Calculated properties

harmonic transition-state theory on rev-vdW-DF2 run on breakup of adsorbed BOC(CF3)(CHC(CF3)(O)) into surface-bound hfac and one B adatom on the copper (111) surface, hfac: hexafluoroacetylacetonate (remark: this method missed its lab check on barriers) finished: log10(k1/s⁻¹), forward step, T = 200 °C = -7.7, log10(k1/s⁻¹), forward step, T = 300 °C = -4.2, log10(k1/s⁻¹), forward step, T = 400 °C = -1.7, lg(k_rev/s⁻¹) at 300 °C, site-normalised, unit coverages = 10.3